crystal & space group & case & theory & remark & isotropic ²⁷Al hyperfine coupling a [MHz] & axial ²⁷Al hyperfine coupling b (A∥ = a + 2b) [MHz] \\
\hline
wurtzite AlN & P63mc & C on N's site next to a vacancy of N, charge -1, spin 1/2, about Cs symmetry, nucleus: Al with 4 N at 1.87 to 1.89 Å, 5.95 Å from the atom with the most spin & DD-PBE0 on HSE06 geometries & the isotropic part lacks core polarization & 20.3 & 1.71 \\
α-Al2O3 & R-3c & Zr on Al's site, charge 0, spin 1/2, about C1 symmetry, nucleus: Al with 6 O at 1.83 to 1.98 Å, 3.64 Å from the atom with the most spin & r2SCAN on HSE06 geometries & the isotropic part lacks core polarization & 20.1 & 0.96 \\